Computed values

[HSE06 + SOC] BiIn2S4 (space group Imma), holes: thermoelectric power at 300 K and a carrier density of 1e+18 cm⁻³ = -5 μV/K, thermoelectric power at 300 K and a carrier density of 1e+19 cm⁻³ = -5 μV/K, thermoelectric power at 300 K and a carrier density of 1e+20 cm⁻³ = -5 μV/K, thermoelectric power at 300 K and a carrier density of 1e+21 cm⁻³ = -4 μV/K
[r2SCAN + SOC] half-Heusler YPdSb, electrons as charge carriers (remark: The undoped crystal's own electrons and holes change the coefficient by 10 μV/K or more up to 10¹⁸ per cm³ at 300 K, up to 10²⁰ at 600 K and up to 10²⁰ at 900 K, and the second set's often at heavier doping and lower temperature too. Those values, of which some even have their sign reversed, hang on the gap, and on giving electrons and holes the same relaxation time. HSE06 gives these bands a gap of 0.34 eV): thermoelectric power at 600 K and a carrier density of 1e+18 cm⁻³ = 28 μV/K, thermoelectric power at 600 K and a carrier density of 1e+19 cm⁻³ = -113 μV/K, thermoelectric power at 600 K and a carrier density of 1e+20 cm⁻³ = -264 μV/K, thermoelectric power at 600 K and a carrier density of 1e+21 cm⁻³ = -99 μV/K
[r2SCAN] SnB5O7F3 (space group #36): average self-force constant of Sn = 84 N/m, average self-force constant of B = 592 N/m, average self-force constant of O = 456 N/m, average self-force constant of F = 195 N/m
[r2SCAN] YZnAsO (space group #129): one-dimensional rms displacement of Y atoms at 298 K = 0.079 Å, one-dimensional rms displacement of Zn atoms at 298 K = 0.108 Å, one-dimensional rms displacement of As atoms at 298 K = 0.095 Å, one-dimensional rms displacement of O atoms at 298 K = 0.082 Å
[r2SCAN] ScNiZn (space group #63): ħω_p = 4.8 eV, root-mean-square Fermi velocity = 0.47 ×10⁶ m/s, total density of states at EF (spin up + spin down) = 0.59 per eV per atom, electron-phonon coupling parameter λep = 0.36, electron–phonon transport coupling constant λtr = 0.35, phonon energy at 50% of the integrated transport EPC strength λtr = 19 meV
[r2SCAN] BaSrSi4O4N4 (space group #1): frequency ω of the strongest infrared-active mode = 842 1/cm, IR intensity of the most intense mode = 2662 km/mol, total IR intensity = 12845 km/mol, wavenumber of the highest-lying longitudinal polar phonon = 1090 1/cm
[r2SCAN+rVV10 and HSE06] CuC2S2O6F6 (cupric triflate) (space group #2): static dielectric constant = 3.6
[r2SCAN + SOC] Ag3InGa2Se6 (space group #82), valence-band holes (remark: The undoped crystal's own electrons and holes change the coefficient by 10 μV/K or more up to 10¹⁹ per cm³ at 900 K, and the second set's often at heavier doping and lower temperature too. Those values, of which some even have their sign reversed, hang on the gap, and on giving electrons and holes the same relaxation time. r2SCAN usually makes a gap too narrow. HSE06 gives these bands a gap of 1.21 eV): thermoelectric power at 600 K and a carrier density of 1e+18 cm⁻³ = 594 μV/K, thermoelectric power at 600 K and a carrier density of 1e+19 cm⁻³ = 403 μV/K, thermoelectric power at 600 K and a carrier density of 1e+20 cm⁻³ = 224 μV/K, thermoelectric power at 600 K and a carrier density of 1e+21 cm⁻³ = 92 μV/K